Calculated properties

Q: What does r2SCAN+rVV10 give for the reaction O-WF5* + H2S → O-WF4(SH)* + HF (co-reactant's ligand exchange; following O-H* + WF6 → O-WF5* + HF; the grafted W is bonded to one O of the surface) on (101)-oriented alpha-cristobalite SiO2 with a silanol number of 4.9 OH/nm2 (all single silanols) (simulation cell of area 1.63 nm²)?
A: The highest occupied level of the slab (after the step, with any gaseous product gone, relative to vacuum) is -7.80 eV, the lowest unoccupied level of the slab (after the step, with any gaseous product gone, relative to vacuum) is -5.28 eV and the change in the cell's outward dipole (after the step, with any gaseous product gone, from the surface before the step) is -0.15 e Å.